| Crystal | Symmetry | Theory | Result |
|---|---|---|---|
| tetragonal Al2CuRh | P4/mmm, no. 123 | DFT-r2SCAN | calculated band gap 0.0 eV |
| tetragonal GaAg3La4 | P4/mmm, no. 123 | DFT-r2SCAN | ε″ (interband, 3 eV) 9.1; ε″ (interband, 5 eV) 5.4 |
| monoclinic TaEu2LaO6 | C2/m, no. 12 | DFT-r2SCAN | abs(m_spin) on Eu (SOC) 6.67 Bohr magnetons; net μ_spin (SOC) 13.96 μB per formula unit |
| monoclinic Al2Ca3 | C2/c, no. 15 | DFT-r2SCAN | atomic volume 29 A^3/atom |
| tetragonal Zn4Pt15Mg | P4/mmm, no. 123 | DFT-r2SCAN | principal component of the electric field gradient at the magnesium site 0.00 ×10²¹ V/m² |
| orthorhombic PaNa3S4 | Cmmm, no. 65 | DFT-r2SCAN | convex hull distance ΔE_hull 29 meV/atom; E_coh 4.35 eV atom⁻¹; D_calc 3.88 g cm⁻³; formation energy per atom including spin-orbit coupling -1.679 eV atom⁻¹ |
| monoclinic Y6AsP3S2 | C2/m, no. 12 | DFT-r2SCAN | elastic stiffness constant C11 203 GPa; elastic stiffness constant C12 32.2 GPa; elastic stiffness constant C13 36.2 GPa; elastic stiffness constant C22 172 GPa; elastic stiffness constant C23 70.6 GPa; elastic stiffness constant C33 164 GPa |
| RhGeTe3 | R-3 | r2SCAN+rVV10 | electron eff. mass (ab plane) 0.25 m_e; electron effective mass along [001] 0.56 m_e |
| orthorhombic CrLuB4 | Pbam, no. 55 | DFT-r2SCAN | formation energy -0.7 eV atom⁻¹ |
| orthorhombic CuLuSrSeS2 | Cmcm, no. 63 | DFT-r2SCAN | formation energy -1.8 eV atom⁻¹ |
| Hf4Ir2In5 | P2/m | DFT-r2SCAN | L* value 78; CIELAB a* (+ red, − green) 0.00; CIELAB yellow-blue coordinate b* 2; chroma (C*ab) 3 |
| cubic AlTi3C4 | Pm-3m, no. 221 | DFT-r2SCAN | principal component of the electric field gradient at the titanium site -1.45 ×10²¹ V/m²; Ti quadrupolar asymmetry parameter ηQ 0.00; magnitude of CQ(Ti) 8.66 MHz; highest Ti NQR frequency 1.86 MHz; principal component of the electric field gradient at the aluminum site 0.00 ×10²¹ V/m² |
| monoclinic AuCa2As2 | C2/m, no. 12 | DFT-r2SCAN | DOS at the Fermi level (SOC included) 0.05 per eV per atom |
| rhombohedral Al2InPdSc4 | R-3m, no. 166 | DFT-r2SCAN | reflectivity at 450 nm 42 %; reflectivity at 550 nm 50 %; reflectivity at 633 nm 50 %; reflectivity at 650 nm 50 % |
| hexagonal GaMg15 | P-6m2, no. 187 | DFT-r2SCAN | principal component of the electric field gradient at the gallium site 0.17 ×10²¹ V/m²; Ga quadrupolar asymmetry parameter ηQ 0.00; magnitude of CQ(Ga) 0.718 MHz; highest Ga NQR frequency 0.359 MHz |
| monoclinic Rh2Sr8P | C2/m, no. 12 | DFT-r2SCAN | elastic stiffness constant C11 40.9 GPa; elastic stiffness constant C12 22.8 GPa; elastic stiffness constant C13 17.8 GPa; elastic stiffness constant C22 34.3 GPa; elastic stiffness constant C23 12.8 GPa; elastic stiffness constant C33 34.0 GPa |
| monoclinic Rh2Mn3Se8 | C2/m, no. 12 | DFT-r2SCAN | average Mn Bader charge 1.17 e; average Rh Bader charge 0.39 e; average Se Bader charge -0.54 e |
| tetragonal Al2TiHf | P4/mmm, no. 123 | DFT-r2SCAN | Bader volume averaged over Hf sites 17.5 Å^3; Bader volume averaged over Ti sites 13.3 Å^3; Bader volume averaged over Al sites 19.3 Å^3 |
| tetragonal Zn4Rh5Si | P4/mmm, no. 123 | DFT-r2SCAN | Bader volume averaged over Rh sites 16.0 Å^3; Bader volume averaged over Zn sites 10.4 Å^3; Bader volume averaged over Si sites 9.4 Å^3 |
| triclinic Pu3FeBa4O12 | P-1, no. 2 | r2SCAN+U shifted to the HSE06 gap | static refractive index n(0) 2.17; ε_inf 4.72; refractive index at 589 nm 2.31; Δn(λ → ∞) 0.106; birefringence at a wavelength of 589 nm 0.182; energy at which direct absorption first reaches 1 per micrometre 2.47 eV |
| TaRu6Ga5 | Cmmm | DFT-r2SCAN | real part of the dielectric function at 633 nm 10; Im(ε) at 633 nm 11 |
| TlCa2AcTe4 | P2/m | DFT-HSE06 | calculated band gap 1.1 eV |
| Ni12Ga3Al | P4/mmm | DFT-r2SCAN | Fermi-level DOS projected onto Ni 3d orbitals (per eV per Ni atom) 0.55; Fermi-level DOS projected onto Ga 4s orbitals (per eV per Ga atom) 0.12; Fermi-level DOS projected onto Ga 4p orbitals (per eV per Ga atom) 0.14; Fermi-level DOS projected onto Al 3p orbitals (per eV per Al atom) 0.13 |
| trigonal GaMnRbF6 | P312, no. 149 | r2SCAN+U | bulk modulus 36 GPa |